DFT results

(11-20) AuAg surface (P-6m2, no. 187), 5.8 Å film by PBE → γ_surf 0.9 J m-2
(100) SrI2 surface (Pnma, no. 62), 12.6 Å film by PBE → γ_surf 0.1 J m-2
(100) GaAlS3 surface (C2/m, no. 12), 7.6 Å film by PBE → γ_surf 0.1 J m-2
(100) FeB-type TiSi surface (Pnma, no. 62), 9.7 Å film by PBEsol → γ_surf 2.6 J m-2
(100) Na3PSe4 surface (P-421c, no. 114), 14.7 Å film by PBE → γ_surf 0.2 J m-2
WMo2 (P-3m1), (10-10) surface, 3.8 Å film by LDA (remark: doubtful: it includes the strain energy of another functional's geometry) → γ_surf 3.6 J m-2
SnSeS (Imma), (110) surface, 10.8 Å film by r2SCAN → γ_surf 0.3 J m-2
PtNiCuAl2 (P3m1), (11-20) surface, 8.1 Å film by PBE (remark: doubtful: it includes the strain energy of another functional's geometry) → γ_surf 1.4 J m-2
(001) AgCuSn surface (I4/mmm, no. 139), 19.2 Å film by PBEsol (remark: doubtful: it includes the strain energy of another functional's geometry) → γ_surf 0.7 J m-2
(001) m-HfO2 surface, 10.5 Å film by PBEsol (remark: doubtful: it includes the strain energy of another functional's geometry) → γ_surf 1.7 J m-2
(11-20) alpha-NaFeO2-type SrHfN2 surface, 4.9 Å film by LDA → γ_surf 2.2 J m-2
Ta2NbP3 (Amm2), (010) surface, 4.9 Å film by r2SCAN (remark: doubtful: it includes the strain energy of another functional's geometry) → γ_surf 2.5 J m-2
(111) fcc Ag surface, 9.6 Å film by AM05 (remark: doubtful: it includes the strain energy of another functional's geometry) → γ_surf 0.9 J m-2 [experiment: Ag (Fm-3m): mean surface energy 1.14 J/m² (crystal-vapor)]
(010) NbW2SiGe5 surface (Cm, no. 8), 9.3 Å film by PBE (remark: doubtful: it includes the strain energy of another functional's geometry) → γ_surf 1.7 J m-2
(100) LaCuSb2 surface (P4/nmm, no. 129), 6.5 Å film by PBEsol → γ_surf 1.0 J m-2
(100) Pt3Au2Cu surface (C2/m, no. 12), 8.6 Å film by PBE → γ_surf 1.5 J m-2
(110) Ba3Sr surface (Fm-3m, no. 225), 3.4 Å film by PBE+D3(BJ) (remark: doubtful: it includes the strain energy of another functional's geometry) → γ_surf 0.4 J m-2
(010) Ni2GeSi surface (Pmc21, no. 26), 11.3 Å film by PBE (remark: doubtful: it includes the strain energy of another functional's geometry) → γ_surf 2.0 J m-2
(0001) omega-Zr surface, 5.2 Å film by PBE → γ_surf 2.1 J m-2 [experiment: Zr (α (hcp), P63/mmc): mean surface energy 1.9 J/m²]
(001) B1 KCl surface, 18.7 Å film by WC (remark: doubtful: it includes the strain energy of another functional's geometry) → γ_surf 0.1 J m-2 [experiment: surface energy 0.11 J/m² (single crystal, (001) face, 298 K, in air, cleavage)]
(100) bronze-phase TiO2 surface, 5.9 Å film by PBE → γ_surf 0.4 J m-2 [experiment: TiO2 (rutile, P42/mnm): mean surface energy 2.2 J/m² (surface enthalpy)]
ScInN2 (R-3m), (11-20) surface, 9.9 Å film by PBE → γ_surf 1.9 J m-2
(001) In surface (Im-3m, no. 229), 9.3 Å film by LDA (remark: doubtful: it includes the strain energy of another functional's geometry) → γ_surf 0.6 J m-2 [experiment: In (I4/mmm): mean surface energy 0.63 J/m² (generally measured just below melting point)]
(010) BAlN2 surface (Pmn21, no. 31), 20.2 Å film by PBEsol → γ_surf 5.7 J m-2